[HSE06 on r2SCAN geometries] low-density a-InGaZnO₄ (ρ = 5.53 g/cm³), In atom (neighbours O at 2.05, 2.07, 2.18, 2.19 and 2.32 Å; nearest metal Ga at 3.22 Å; 7.83 Å from the defect) at an O vacancy (charge +1; the missing O was bonded to 1 Ga and 2 Zn; nearest metals Ga at 1.8 Å, Zn at 1.9 Å, Zn at 2.2 Å, Zn at 3.2 Å and Zn at 3.5 Å) (remark: a learned potential made the glass; this form is never the stable one in HSE06): Ns↑ − Ns↓ in the atom's PAW sphere = 0.006 electrons, p-projected spin density integrated over the atomic PAW sphere = 0.002 electrons, spin-up minus spin-down d occupation in the atom's PAW sphere = 0.000 electrons
[r2SCAN+rVV10] methyl-functionalized amorphous SiO₂ (model of SiOCH) with 2.8 Si-CH₃/nm² and 1.4 OH/nm², (1-ethyl-1,4-cyclohexadiene)(ethylbenzene)ruthenium adsorbed on a full inhibitor layer of (dimethylamino)trimethylsilane (bound by SiMe3(NMe2) + H* → SiC3H9* + C2H7N; 0.7 per nm²), 1.45 nm² of surface per supercell (remark: not checked against measurements; crowded by its periodic images; one patch of a glass that a learned potential made; the slab may have a lower form): ΔE_ads for the molecularly adsorbed state (negative = stable) = -0.79 eV
[RPBE//rev-vdW-DF2] the reaction Ru(C6H6)(tmm)* + O* → Ru(cyclo[CCHCHCHCHCH])(tmm)* + OH* on Ru(0001), tmm: trimethylenemethane: ETS − EIS, with the reactants adsorbed separately as the initial state = 1.56 eV
[HSE06-D3(BJ)//r2SCAN+rVV10 with a CCSD(T) cluster correction] Si(100)-(2×1), with one F on each dimer atom, etch step (*Si)2(*SiF)Si• + NF3(g) → (*Si)2(*SiF)SiF + NF2(g) (the dangling bond taking F from NF3), 1.18 nm² cell (remark: this method missed its lab check on barriers; semilocal DFT tends to lower or remove radicals' barriers): E(TS) − E(adsorbed reactants) = 0.44 eV, transition-state energy relative to the separated reactants = 0.31 eV, ΔE‡_rev (adsorbed products → TS) = 3.65 eV, overall barrier height (greatest energy of any state above any preceding one, desorption steps included) = 0.44 eV
[harmonic transition-state theory on rev-vdW-DF2] surface reaction CH₃N(CH)CH₂_ads → CH₃N(CH)CH_ads + H_ads on single-crystal Mo(110) (remark: this method missed its lab check on barriers): log10 of the forward rate constant in s⁻¹ at 200 °C = 9.0, log10 of the forward rate constant in s⁻¹ at 300 °C = 9.7, log10 of the forward rate constant in s⁻¹ at 400 °C = 10.3, log10 of the site-normalized backward rate constant in s⁻¹ at unit coverages, 300 °C = 5.7